{"compound": "(100) SrAuCuSi2 surface", "space_group": "I-4m2", "system": "d_slab = 8.5 Å", "method": "WC", "DOS near EF (about ±0.2 eV) [states/eV per atom]": 0.375}
{"compound": "AgCu9", "space_group": "Pmmm", "method": "r²SCAN-L", "DOS near EF (about ±0.2 eV) [states/eV per atom]": 0.288}
{"compound": "YPtZnAl2", "space_group": "I4mm", "method": "DFT-LDA", "DOS near EF (about ±0.2 eV) [states/eV per atom]": 0.509}
{"compound": "(010) Ba4Sr3Ca2 surface", "space_group": "C2/m", "system": "d_slab = 6.7 Å", "method": "vdW-DF3-opt2", "DOS near EF (about ±0.2 eV) [states/eV per atom]": 1.479}
{"compound": "(100) NbWMo4 surface", "space_group": "Cmm2", "system": "d_slab = 9.5 Å", "method": "GGA-PBEsol", "DOS near EF (about ±0.2 eV) [states/eV per atom]": 0.847}
{"compound": "(10-10) Ag5Al surface", "space_group": "P-3m1", "system": "d_slab = 10.0 Å", "method": "GGA-PBEsol", "DOS near EF (about ±0.2 eV) [states/eV per atom]": 0.294}
{"compound": "GaAlAs2", "space_group": "P-3m1", "method": "r²SCAN+rVV10+SOC", "DOS near EF (about ±0.2 eV) [states/eV per atom]": 0.315, "mean carrier speed at the Fermi energy [10⁵ m/s]": 6.945}
{"compound": "(110) VRuCoGa surface", "space_group": "P4mm", "system": "d_slab = 8.4 Å", "method": "GGA-PBEsol", "DOS near EF (about ±0.2 eV) [states/eV per atom]": 0.567, "maximum local spin moment [μB]": 0.000, "spin polarisation near the Fermi level [%]": 0.76}
{"compound": "SnCdSe2", "space_group": "P4/mmm", "method": "r²SCAN", "DOS near EF (about ±0.2 eV) [states/eV per atom]": 0.170, "mean carrier speed at the Fermi energy [10⁵ m/s]": 7.579}
{"compound": "(11-20) FeCo4Ni surface", "space_group": "P3m1", "system": "d_slab = 7.4 Å", "method": "HSE", "remark": "doubtful: the cells may differ in a second way, such as a distortion that only some of them made, so their differences needn't come from the stated change", "DOS near EF (about ±0.2 eV) [states/eV per atom]": 0.209, "spin polarisation near the Fermi level [%]": 14.36}
{"compound": "ordered Hf0.5Zr0.5As0.5P0.5", "space_group": "R3m", "method": "r²SCAN", "DOS near EF (about ±0.2 eV) [states/eV per atom]": 0.138}
{"compound": "(101) Zr2Sn surface", "space_group": "I4/mcm", "system": "d_slab = 10.9 Å", "method": "optB88-vdW", "DOS near EF (about ±0.2 eV) [states/eV per atom]": 0.858}
{"compound": "MoRh4Pt4", "space_group": "I4/mmm", "method": "SOGGA", "DOS near EF (about ±0.2 eV) [states/eV per atom]": 0.988}
{"compound": "Hf4C3", "space_group": "R-3m", "system": "(10-11) surface, 14.1 Å film", "method": "N12", "DOS near EF (about ±0.2 eV) [states/eV per atom]": 0.601}
{"compound": "(100) Y2Al3Si2 surface", "space_group": "C2/m", "system": "d_slab = 5.0 Å", "method": "GGA-PBEsol", "remark": "doubtful", "DOS near EF (about ±0.2 eV) [states/eV per atom]": 0.425}
{"compound": "(001) Au3Cu2 surface", "space_group": "Immm", "system": "d_slab = 15.0 Å", "method": "r²SCAN", "DOS near EF (about ±0.2 eV) [states/eV per atom]": 0.292}